hexagonal CaPd₄Ga₆ intermetallic [P6̄m2, #187] was studied in AM05, where its electronic density of states near the Fermi level (within about 0.4 eV) equals 0.353 states/eV per atom. Within r²SCAN, monoclinic Mn₂Ag₂AsS₆ (110) [C2/m, #12] (d_slab = 15.2 Å) (remark: not the ground state; doubtful) is found to have a work function Φ of 5.0 eV. The (101) facet of tetragonal NiCu₄ intermetallic [I4/mmm, #139] (d_slab = 5.0 Å) was studied in r2SCAN+rVV10, where its calculated band-gap energy equals 0.0 eV. Experiment gives bulk Cu0.8Ni0.2 (alloy) a band gap of 0 eV (metallic, no gap). Within r²SCAN, the (100) facet of orthorhombic TiCu₃ intermetallic [Pmmn, #59] (d_slab = 8.5 Å) is found to have a work function Φ of 4.6 eV. Bi substituting for S in 1T-TiS2 [P-3m1] (1 in 18) was studied in rVV10, where its electronic density of states near the Fermi level (within about 0.4 eV) equals 0.466 states/eV per atom. Within GGA-PBEsol, a B-on-C substitution (B_C) (site 3 of 3) in rhombohedral hafnium niobium carbide Hf₄NbC₅ [R3̄m, #166] (substituted fraction x = 1/20) is found to have an electronic density of states near the Fermi level (within about 0.4 eV) of 0.211 states/eV per atom. Within AM05, Mg substituting for Zn (6-fold site) in ScZn2 [P63/mmc] (1 in 24) (remark: doubtful: it includes the strain energy of another functional's geometry) is found to have a substitutional energy of 0.7 eV. Within HISS+SOC, a thin film exposing the (100) face of lead tin sulfide Pb₂SnS₃ (film thickness ~8 Å, {110}-oriented with respect to the parent cubic axes, Hg in place of the outermost Pb) is found to have a calculated smallest direct gap of 1.132 eV. The (100) surface of SrNi2P2 [I4/mmm] (11.7 Å film) was studied in GGA-PBEsol, where its work function Φ equals 3.8 eV. Within r²SCAN, the (110) facet of tetragonal Y₃Au₂Zn intermetallic [P4/mmm, #123] (d_slab = 7.5 Å) is found to have an average nearest-neighbor distance of 3.005 Å, a height difference between the highest and lowest nuclei in the film of 5.072 Å and a shortest interatomic distance of 2.930 Å. Within HSE06, a neutral C vacancy (site 1 of 2) in Zr6C3O2 [C2/m] (33-atom cell) is found to have an electronic density of states near the Fermi level (within about 0.4 eV) of 0.299 states/eV per atom. Within HSE06, the (101̄1) facet of rhombohedral Ti₇Sn₄ intermetallic [R3̄m, #166] (d_slab = 14.3 Å) is found to have a work function Φ of 3.7 eV.